Relaxed structures from a DFT study of the aqueous cleavage of the Si-O bond of Si(OSiH3)2F-OSiH3 (a cluster model of SiO2) by two HF; 3 further explicit waters, its parts already together

They can include metastable forms and fragments. Learned potentials proposed many of the starting structures.

The products' complex (3 F, 17 H, 6 O and 4 Si atoms, singlet), relaxed in B3LYP-D4 in a continuum of water:
30
pbc="F F F"
F -0.409 -1.961 -2.117
Si -0.711 -1.672 -0.577
O -1.687 -0.407 -0.391
Si -2.377 0.847 -1.26
O 0.599 -1.692 0.332
Si 2.151 -1.155 0.605
O 0.796 0.534 -1.539
Si 1.445 0.55 -3.056
F -1.561 -2.952 -0.122
F 0.142 2.073 2.514
O -1.439 0.268 2.481
O -0.374 -2.064 3.312
O 0.968 2.704 -0.016
H -3.827 0.806 -0.968
H -2.136 0.639 -2.702
H -1.801 2.122 -0.792
H 2.684 -2.036 1.669
H 2.134 0.241 1.081
H 2.965 -1.303 -0.618
H 2.392 1.686 -3.193
H 0.38 0.687 -4.082
H 2.163 -0.726 -3.282
H -1.014 -2.655 3.74
H 0.669 2.492 0.896
H -1.66 0.076 1.55
H -0.524 1.283 2.502
H -1.053 -0.581 2.834
H -0.107 -2.531 2.504
H 0.341 3.372 -0.334
H 0.851 1.355 -0.973
